Simulation summary

Fe(CO3)2 in P-3, No. 147 by r²SCAN+U+rVV10 → single-layer work function Φ 7.82 eV, net magnetic moment of the monolayer 4 μB per formula unit, layer thickness between outermost atomic planes 2.28 Å, layer strain upon isolation from the bulk 0.2 %, stacking period per layer in the parent crystal 4.91 Å, shortest interatomic distance between layers 3.06 Å
CrNbTe4 in P2/m, No. 10 by r²SCAN+rVV10 → single-layer work function Φ 4.85 eV, layer thickness between outermost atomic planes 3.52 Å, stacking period per layer in the parent crystal 6.81 Å, shortest interatomic distance between layers 3.99 Å
TaSbSe4 in C2/m, No. 12 by r²SCAN+rVV10 → single-layer work function Φ 5.27 eV, layer thickness between outermost atomic planes 3.11 Å, layer strain upon isolation from the bulk -0.2 %, stacking period per layer in the parent crystal 6.06 Å, shortest interatomic distance between layers 3.60 Å
TiV2S6 in C2/m, No. 12 by r²SCAN+rVV10 → single-layer work function Φ 6.00 eV, net magnetic moment of the monolayer 2.07 μB per formula unit, layer thickness between outermost atomic planes 2.91 Å, layer strain upon isolation from the bulk 0.0 %, stacking period per layer in the parent crystal 5.97 Å, shortest interatomic distance between layers 3.59 Å
CuVCl4 in P2/m, No. 10 by r²SCAN+U+rVV10 → single-layer work function Φ 6.04 eV, net magnetic moment of the monolayer 2 μB per formula unit, layer thickness between outermost atomic planes 2.90 Å, stacking period per layer in the parent crystal 5.74 Å, shortest interatomic distance between layers 3.58 Å
NpSe3 in P21/m, No. 11 by r²SCAN+rVV10 → single-layer work function Φ 5.39 eV, net magnetic moment of the monolayer 3 μB per formula unit, layer thickness between outermost atomic planes 6.27 Å, stacking period per layer in the parent crystal 9.36 Å, shortest interatomic distance between layers 3.90 Å
MnTe2 in R-3m, No. 166 by r²SCAN+rVV10 → single-layer work function Φ 4.86 eV, net magnetic moment of the monolayer 3.08 μB per formula unit, layer thickness between outermost atomic planes 3.15 Å, layer strain upon isolation from the bulk -4.0 %, stacking period per layer in the parent crystal 6.43 Å, shortest interatomic distance between layers 3.36 Å
ZnScTe in R-3m, No. 166 by r²SCAN+rVV10 → single-layer work function Φ 4.38 eV, layer thickness between outermost atomic planes 6.03 Å, layer strain upon isolation from the bulk 0.0 %, stacking period per layer in the parent crystal 9.41 Å, shortest interatomic distance between layers 4.20 Å
NiCoSe4 in C2/m, No. 12 by r²SCAN+rVV10 → single-layer work function Φ 5.62 eV, layer thickness between outermost atomic planes 2.69 Å, layer strain upon isolation from the bulk -4.2 %, stacking period per layer in the parent crystal 5.00 Å, shortest interatomic distance between layers 3.27 Å
RhGeTe4 in C2/m by r²SCAN+rVV10 → single-layer work function Φ 5.17 eV, layer thickness between outermost atomic planes 3.26 Å, stacking period per layer in the parent crystal 5.50 Å, shortest interatomic distance between layers 3.33 Å
NiCrSe4 in C2/m, No. 12 by r²SCAN+rVV10 → single-layer work function Φ 5.75 eV, layer thickness between outermost atomic planes 2.93 Å, stacking period per layer in the parent crystal 5.40 Å, shortest interatomic distance between layers 3.35 Å
CuPtS4 in C2/c, No. 15 by r²SCAN+rVV10 → single-layer work function Φ 5.30 eV, layer thickness between outermost atomic planes 2.72 Å, stacking period per layer in the parent crystal 4.38 Å, shortest interatomic distance between layers 3.18 Å
CuMnCl4 in P2/m, No. 10 by r²SCAN+U+rVV10 → single-layer work function Φ 6.80 eV, net magnetic moment of the monolayer 4 μB per formula unit, layer thickness between outermost atomic planes 2.96 Å, layer strain upon isolation from the bulk 0.0 %, stacking period per layer in the parent crystal 5.79 Å, shortest interatomic distance between layers 3.55 Å
Mn2RuTe6 in P-31m, No. 162 by r²SCAN+rVV10 → single-layer work function Φ 4.99 eV, net magnetic moment of the monolayer 5.55 μB per formula unit, layer thickness between outermost atomic planes 3.20 Å, layer strain upon isolation from the bulk -5.3 %, stacking period per layer in the parent crystal 5.78 Å, shortest interatomic distance between layers 3.62 Å
PtAsTe4 in C2/m, No. 12 by r²SCAN+rVV10 → single-layer work function Φ 4.97 eV, layer thickness between outermost atomic planes 3.25 Å, stacking period per layer in the parent crystal 5.53 Å, shortest interatomic distance between layers 3.24 Å
Pt3AlO8 in R-3m by r²SCAN+rVV10 → single-layer work function Φ 7.76 eV, net magnetic moment of the monolayer 1 μB per formula unit, layer thickness between outermost atomic planes 1.95 Å, layer strain upon isolation from the bulk -0.3 %, stacking period per layer in the parent crystal 4.27 Å, shortest interatomic distance between layers 2.93 Å
PtCr2Te6 in P-31m, No. 162 by r²SCAN+rVV10 → single-layer work function Φ 5.28 eV, net magnetic moment of the monolayer 5.33 μB per formula unit, layer thickness between outermost atomic planes 3.29 Å, layer strain upon isolation from the bulk -5.6 %, stacking period per layer in the parent crystal 5.84 Å, shortest interatomic distance between layers 3.68 Å
GeIrS3 in P21/m, No. 11 by r²SCAN+rVV10 → single-layer work function Φ 5.69 eV, layer thickness between outermost atomic planes 5.68 Å, layer strain upon isolation from the bulk 0.0 %, stacking period per layer in the parent crystal 8.62 Å, shortest interatomic distance between layers 3.61 Å